Computed values

HSE06 predicts that F replacing O in rutile titanium dioxide (charge 0, spin 1/2, about Cs symmetry, nucleus: Ti with 6 O at 1.91 to 2.03 Å, 3.54 Å from the atom with the most spin) (remark: hardly checked against measurements for such a metal; the orbital term is left out, and may be large) has an axial component of the ⁴⁷Ti hyperfine tensor, (A∥ − a_iso)/2 of -0.43 MHz.
scalar-relativistic Hartree-Fock gives the isolated neutral Mn–Ge diatomic system (most stable electronic state found within the spin-unrestricted approach) (remark: unlike r2SCAN's) a net number of unpaired spins at a separation of 1.1 Å of 3, a net number of unpaired spins at a separation of 1.2 Å of 5, a net number of unpaired spins at a separation of 1.3 Å of 5 and a net number of unpaired spins at a separation of 1.5 Å of 5.
transition-state theory on rev-vdW-DF2//r²SCAN+rVV10 gives the reaction MoCl5 → MoCl4* + Cl* at a full inhibitor layer of ethanol (bound by EtOH + OH* → C2H5O* + H2O; 5.9 per nm²), less one molecule per cell, on amorphous HfO₂ with 6.7×10¹⁴ OH/cm² (1.19 nm² surface unit cell, gas-phase pressure of 10 Pa) (remark: not checked against measurements; in the adsorbed product the ligand only bridges to the surface; its electronic state is in doubt; one patch of a glass that a learned potential made; other bonds change too; the product can fall back, so it assumes a further step that takes 1 s; with estimated vibrations) a log10 of the site-normalised net rate (s⁻¹) at 250 °C, parallel reactions not considered of -14.6, a log10 of the site-normalised net rate (s⁻¹) at 400 °C, parallel reactions not considered of -12.1 and a log10 of the site-normalised net rate (s⁻¹) at 550 °C, parallel reactions not considered of -12.2.
r²SCAN+rVV10 predicts that a freestanding ZrO₂ membrane with (010) faces and 6 cation layers, derived from the polar oIII polymorph (Pca2_1) (bulk P along [001], H₂O surface density of 1 per 27 Å² on each of the two faces) (remark: not checked against measurements) has a separation of cation layers 1 and 2 (layer 1 outermost, mean of the two faces) of 2.319 Å, a separation of cation layers 2 and 3 (layer 1 outermost, mean of the two faces) of 2.710 Å and a separation of cation layers 3 and 4 (layer 1 outermost, mean of the two faces) of 2.342 Å.
rev-vdW-DF2 gives H₂* → 2 H* on acac-precovered Ru(0001) (1.9 acac/nm²) (1.59 nm² cell, acac: acetylacetonate) (remark: this method missed its lab check on clean surfaces' barriers) an activation energy of the reverse reaction from the separately adsorbed products of 0.86 eV and a transition-state level on the energy profile, with the gas-phase reactant as zero of -0.30 eV.
r²SCAN+rVV10 gives a T-phase (P4mm) BaTiO₃ (001) layer between two grounded Pt (001) contacts (13 cation planes thick, ending in TiO2, fcc Pt strained to fit the film, abrupt single-domain model, at the interface that the polarization points away from) (remark: not checked against measurements) an interplanar distance from the film's interfacial cation layer to the nearest electrode plane of 2.12 Å, an out-of-plane buckling of the electrode's atomic layer adjacent to the film of 0.00 Å, a net Bader charge on the half of the electrode adjacent to the interface of 0.29 e/nm², a mean Bader charge on the outermost oxygen atoms of the film of -1.14 e and a max. height of film O above the film's terminating cation layer of 0.01 Å.
rev-vdW-DF2 gives one gallium atom incorporated on the aluminum sublattice of Al₃Sc at 4.9 Å below the Al/Sc-terminated (111) face a z(Ga) − z(top atoms of clean surface) of -4.92 Å, a Ga off-centering distance of 0.00 Å, a distance between Ga and the closest Sc atom of 2.84 Å, a distance between Ga and the closest Al atom of 2.90 Å, a Ga Bader charge of -0.96 e and a maximum relaxation distance of any host atom of 0.03 Å.
HSE06 on r²SCAN geometries predicts that a metal with a share of the trapped electrons at an O vacancy (charge 0) in amorphous In-Ga-Zn oxide (In:Ga:Zn = 3:1:2) (remark: such values missed their lab check, which had only other elements; a learned potential made the glass; some sites may ionize in a larger cell; some sites include a lasting rearrangement of the glass) has an average magnitude of C_Q = e²qQ/h for ¹¹⁵In over 21 sites where the species is In of 255 MHz, a ¹¹⁵In C_Q magnitude (min. of 21 In sites) of 104 MHz, an upper end of the range of ¹¹⁵In C_Q magnitudes at 21 indium sites of 593 MHz, a 1σ spread in the magnitude of C_Q(¹¹⁵In) across 21 In sites of 124 MHz, a mean absolute ¹¹⁵In NQCC (C_Q) for the 5 sites with 3 O in the first coordination shell of 353 MHz and a mean absolute ¹¹⁵In NQCC (C_Q) for the 9 sites with 4 O in the first coordination shell of 274 MHz.
RPBE//r²SCAN+rVV10 gives the reaction Hf(CH3)* + 3 F* → Hf vacancy + HfF3(CH3)(g) at a top Hf atom (originally bonded to 6 F) on (100) HfF₄ (1.52 nm² supercell) (remark: not checked against measurements) an E_des(etch product) of 0.62 eV.
harmonic transition-state theory on r²SCAN+rVV10//rev-vdW-DF2 predicts that N₂H₄(ad) → 2 NH₂(ad) on Ir(111) (NH precoverage: 7.8 nm⁻²) (supercell area of 1.03 nm²) (remark: the same calculation in rev-vdW-DF2 missed its lab check on clean surfaces' barriers; the barrier may be too high, as the path starts above the reactants' lowest state; the layer rearranges into a higher form than its reference, and a lower one may exist; any barrier to entering the layer is left out) has a log10 γ (reaction probability per gas-phase collision with the surface, no blocking by the layer, 300 °C) of -0.6.
r²SCAN+rVV10 predicts that Ti-doped polar orthorhombic HfO₂ (Pca2₁) with Ti on 6.25% of cation sites (film orientation (001), biaxial strain -2%, one Hf₃₀Ti₂O₆₄ SQS, switching path: uniform, via Pbcm, oxygen through the cation planes) has a volume per cation at the transition state of 31.72 Å3 and a computed VBM–CBM gap (at the transition state) of 3.5 eV.
rev-vdW-DF2 gives the band of the scissor of NH2 bonded to Si (2 modes per cell) at the reacting site after the step N-H* + HfCp(NMe2)3 → N-Hf(C5H5)(NMe2)2* + HNMe2 on β-Si₃N₄(0001) with surface densities of 6.0 nm⁻² for NH₂ and 6.0 nm⁻² for NH (1.5 nm² surface cell) (remark: not checked against measurements; the product may have lower forms) an integrated IR absorption intensity per cell, polarised along the surface normal of 22 km/mol.
PBEsol gives vacancy-assisted diffusion of substitutional Ge on Au sites in fcc gold (path: the lowest for long-range travel) (remark: a rival form or path lies close; this method missed its lab check) a pressure derivative of the migration barrier, dE_m/dP of 2.0 Å3, a biaxial strain sensitivity of the activation energy for migration, (111) plane, tension positive, signed minimum over orientations of -44 meV/%, a maximum ∂E_m/∂ε_biax over orientations, (111) plane, tensile strain positive of 30 meV/%, a min. dE_m/dε over orientations (uniaxial stress ∥ [100], tensile ε > 0) of -41 meV/% and a (∂E_m/∂ε)_max over orientations, uniaxial stress along [100], tension positive of 18 meV/%.
HSE06-D3(BJ)//r²SCAN+rVV10 gives the etch reaction CaF2(s) + 2 NH3(g) → CaF2(NH3)2(g) of CaF₂(s) (Fm-3m) (remark: only r2SCAN+rVV10 has a lab check's verdict) an overall reaction energy per atom removed of 2.74 eV.
HSE06 predicts that an N vacancy near the interface of pseudomorphic Al₀.₂₅Ga₀.₇₅N on GaN(0001) (1.6 Å into the Al0.25Ga0.75N from interface 2, the N face, (000-1), of GaN against Al0.25Ga0.75N, at a site bonded to 1 Al + 3 Ga) (remark: one site in one model; a metastable level; this method missed its lab check) has a Franck–Condon (vertical) charge transition level, +3 → +2, above the GaN valence band edge of 1.51 eV, a reorganization energy in the final charge state, q = +3 → +2 of 1.01 eV, a Franck–Condon (vertical) charge transition level, +2 → +3, above the GaN valence band edge of -0.40 eV, a reorganization energy in the final charge state, q = +2 → +3 of 0.90 eV and a mass-weighted distortion ΔQ (+3/+2) of 3.9 amu^½ Å.
RPBE//r²SCAN+rVV10 gives the ligand transfer O* + Hacac → O-H* + acac*, which hands acac to a top Al atom (originally bonded to 3 O) on amorphous Al₂O₃ at zero adsorbate coverage (1.11 nm² supercell) (remark: not checked against measurements; one patch of a glass that a learned potential made) an adsorption energy E_ads prior to reaction, with negative values for exothermic adsorption of -0.71 eV, an energy change from the separated reactants to the product of -1.51 eV and a reaction energy (from the separated reactants to the product, in the surface's lowest form found) of -2.13 eV.
rev-vdW-DF2 gives the reaction Ir(EtCp)(cod)* → Ir(EtCp)* + cod* on Al/Ir-terminated IrAl(110) (cod: 1,5-cyclooctadiene) (remark: this method missed its lab check; the path may rise further; only an estimate, as no saddle converged) an activation energy (E_a) relative to the adsorbed reactant state of 1.15 eV and a transition-state level on the energy profile, with the gas-phase reactant as zero of 0.18 eV.
scalar-relativistic PBE0 gives the isolated neutral H–Ge diatomic system (most stable electronic state found, E = 0 for the dissociated atoms) (remark: not checked against measurements) an interatomic potential at 0.6 Å of 43.25 eV, an interatomic potential at 0.7 Å of 25.89 eV, an interatomic potential at 0.8 Å of 14.97 eV, an interatomic potential at 0.9 Å of 8.021 eV, an interatomic potential at 1 Å of 3.599 eV and an interatomic potential at 1.1 Å of 0.812 eV.
LAK on r²SCAN geometries gives an In atom (neighbours O at 2.10, 2.11, 2.15, 2.20 and 2.27 Å; nearest metal Zn at 3.03 Å; 4.53 Å from the defect) at an O vacancy (charge +1; the missing O was bonded to 2 Ga and 1 Zn; nearest metals Ga at 1.7 Å, Zn at 1.9 Å, In at 2.8 Å, Ga at 2.8 Å and In at 3.4 Å) in amorphous InGaZnO4 (remark: a learned potential made the glass; this form is never the stable one in HSE06) a s-like net spin within the atom's PAW radius of 0.004 electrons, a l = 1 projected spin population in the atom's PAW augmentation sphere of 0.003 electrons and a d component of the site-projected spin magnetisation (PAW sphere) of 0.001 electrons.
r²SCAN+rVV10//rev-vdW-DF2 gives ZnF_ads + H_ads → Zn_ads + HF_ads on the (110) surface of tungsten (remark: this method puts whole depositions too far uphill) a reaction energy for separately adsorbed reactants and products of 1.53 eV.
r²SCAN+rVV10 gives (Ga, V) co-doped rutile TiO₂ with 1 Ga and 1 V on Ti sites in 8 formula units (lowest-energy configuration found, zero stress, space group P1) (remark: not checked against measurements) a Δr_max(O) from the ideal site of 0.11 Å.
PBE0-D3(BJ)//ωB97X-D3(BJ) gives the splitting of a free CF₃Cl molecule into neutral CF₃ and Cl fragments (remark: not checked against measurements) a bond dissociation energy at 0 K of 3.62 eV.
harmonic transition-state theory on r²SCAN+rVV10//rev-vdW-DF2 predicts that the reaction SiCl* + H* → HCl* + Si* on Mo/Si-terminated tetragonal MoSi2(110) (remark: the same calculation in rev-vdW-DF2 missed its lab check on barriers; only an estimate, as no saddle converged) has a 200 °C forward rate constant per site at unit coverages, log10(k/s⁻¹) of -0.6, a 300 °C forward rate constant per site at unit coverages, log10(k/s⁻¹) of 1.7, a 400 °C forward rate constant per site at unit coverages, log10(k/s⁻¹) of 3.4 and a 300 °C reverse rate constant per site at unit coverages, log10(k/s⁻¹) of 9.3.
r²SCAN+rVV10 predicts that the etch reaction InF3(s) + 3 HBr(g) → InBr3(g) + 3 HF(g) of bulk InF3 (R-3c) has an overall reaction energy per atom removed of 1.16 eV.
rev-vdW-DF2//r²SCAN+rVV10 predicts that the reaction O-H* + Ir(acac)3 → O-Ir(acac)2* + Hacac (Ir(acac)3 = tris(acetylacetonato)iridium) at a full inhibitor layer of (dimethylamino)trimethylsilane (bound by SiMe3(NMe2) + H* → SiC3H9* + C2H7N; 0.7 per nm²) on methylated a-SiO₂ (SiOCH model) with 2.8 Si-CH₃ and 1.4 OH per nm² (surface cell area 1.45 nm²) (remark: not checked against measurements; crowded by its periodic images; one patch of a glass that a learned potential made; the slab may have a lower form) has an activation energy E_a referenced to the adsorbed state of 2.47 eV.
PBE0-D3(BJ)//ωB97X-D3(BJ) gives the gas-phase reaction CoCp(CO) + Si(NH2)4 → CoH(NHSi(NH2)3)Cp(CO) (second reactant: a molecular model of an amino group; surface modeled: silicon nitride) (remark: not checked against measurements) an activation enthalpy at 298 K relative to the separated reactants on the singlet surface of 95.8 kJ/mol.
rev-vdW-DF2//r²SCAN+rVV10 predicts that (benzene)(1,3-cyclohexadiene)ruthenium adsorbed on 4H-SiC(0001), with one OH on each top Si atom (molecular adsorption, coverage 1.02 nm⁻²) (remark: not checked against measurements; an idealized termination) has an adsorption energy, defined as E(adsorbate/surface) − E(surface) − E(free adsorbate) of -0.52 eV.
r2SCAN predicts that an O atom (bonded to 4 In; 3.42 Å from the defect) at an O vacancy (charge +2; the missing O was bonded to 3 In and 1 Zn; nearest metals In at 2.4 Å, In at 2.6 Å, Zn at 2.6 Å, In at 2.7 Å and In at 3.3 Å) in amorphous In-Ga-Zn-O (In:Ga:Zn = 4:1:1) (remark: not checked against measurements; a learned potential made the glass; without the cell's charged background, about 0.2 eV higher per unit of positive charge; with the core hole its sign may differ) has an initial-state O 1s core-level shift (CLS) from the mean O binding energy in the defect-free film of 0.47 eV and an initial-state ΔBE(O 1s) vs. the same atom without the defect of 0.10 eV.
PBEsol ΔSCF on r²SCAN+rVV10 geometries gives a Br atom (bonded to Ti, and to Cu of the surface; one of 2 alike) of intact adsorbed TiBr4 on Cu(111) (clean surface) (adsorbate coverage of 1.14 per nm²) (remark: not checked against measurements) a Br 3d5/2 CLS vs. Ti-bonded Br in gas-phase TiBr₄ (WF of the adsorbate-free surface added) of -2.22 eV.
PBEsol predicts that randomly placed Ti vacancies in titanium aluminide (#123) (defect-to-lattice-site ratio 2.9:100, corresponding to 6% of the titanium positions) has a root mean square deviation (RMSD) of atomic positions from the lattice sites of 0.03 Å and a largest principal strain against the perfect crystal at equal volume (in any cell, uncertain by up to 2 points) of 0.7 %.
scalar-relativistic r²SCAN gives the isolated neutral Be–Ba diatomic system (most stable electronic state found, E = 0 for the dissociated atoms) (remark: not checked against measurements) an interatomic potential at 0.9 Å of 84.34 eV, an interatomic potential at 1 Å of 58.47 eV, an interatomic potential at 1.1 Å of 40.55 eV, an interatomic potential at 1.2 Å of 27.97 eV, an interatomic potential at 1.3 Å of 19.25 eV and an interatomic potential at 1.4 Å of 13.31 eV.
ωB97M-V/SMD//B3LYP-D4 gives low-k OSG Si-C scission by OH⁻(aq) with N(CH₃)₄⁺(aq) (cluster model Si(OSiH₃)₃-CH₃) (associative route in 1 M pre-associated etchant with 3 extra explicit solvent waters) (remark: this method missed its lab check; the change with temperature is unreliable) a free energy of activation ΔG_act (80 °C, max. rise from reactants or any prior minimum) of 138.0 kJ/mol and a lg(k/s⁻¹) per bond from Eyring theory at 80 °C and c(preassociated etchant) = 1 mol/L of -7.5.